DFT results

## fluorinated monoclinic HfO2(-111), with 18.3 F per nm², recoil ejection of HfF from the surface, kick along the outward normal to the group HfF as a whole, which has 4 Hf-O and 4 Hf-F bonds to the surface and whose Hf lies 2.02 Å below the highest atom, 1.31 nm² cell at 0 K
r²SCAN results
average Hf-O bond length to the surface before the kick: 2.35 angstrom
average Hf-F bond length to the surface before the kick: 2.21 angstrom
r(Hf–F) within the group, before the kick: 1.88 angstrom
pre-recoil total Bader charge of the fragment: 2.09 e
Bader charge on the kicked Hf atom before the kick: 2.74 e
pre-recoil average Bader net charge of the fluorine atoms bonded to it: -0.74 e